First-principles data

PBEsol gives hcp Cd (biaxial ε$_∥$ = -3%, (10$\bar{1}$0) plane) a density of states within about 0.2 eV of the Fermi level of 0.302 states/eV per atom and a mean in-plane stress, positive in tension of -1.736 GPa.

PBEsol predicts that monoclinic Ru$_2$PtNi (P2/m, monoclinic) (cell parameters taken from Fe$_2$PtNi) has a density of states within about 0.2 eV of the Fermi level of 1.383 states/eV per atom, a mean Fermi velocity of 3.288 10⁵ m/s and a largest spin moment on one atom of 0.000 μB.